Computed values

Pd₂PtTe₄ in C2/m
functional: DFT (r2SCAN)
real permittivity ε′ at 633 nm: -12
imaginary part of the dielectric function at 633 nm: 15

Sr2CaRh4Sb3 in P-4m2
functional: DFT (r2SCAN)
real permittivity ε′ at 633 nm: 0.68
imaginary part of the dielectric function at 633 nm: 15

Au4Ga in Cmmm
functional: DFT (r2SCAN)
real permittivity ε′ at 633 nm: -20
imaginary part of the dielectric function at 633 nm: 9.6

La₃MgS₈Y₃ in R3̄m
functional: DFT (r2SCAN)
real permittivity ε′ at 633 nm: 0.30
imaginary part of the dielectric function at 633 nm: 1.9

NiRhV₂ in I4/mmm
functional: DFT (r2SCAN)
real permittivity ε′ at 633 nm: -7.4
imaginary part of the dielectric function at 633 nm: 40

YFeRuP2 in I-4m2
functional: DFT (r2SCAN)
real permittivity ε′ at 633 nm: 5.4
imaginary part of the dielectric function at 633 nm: 15

AgGa₂Zr₂ in C2/m
functional: DFT (r2SCAN)
real permittivity ε′ at 633 nm: 0.36
imaginary part of the dielectric function at 633 nm: 16

Al₂ZnZr₂ in C2/m
functional: DFT (r2SCAN)
real permittivity ε′ at 633 nm: 0.88
imaginary part of the dielectric function at 633 nm: 17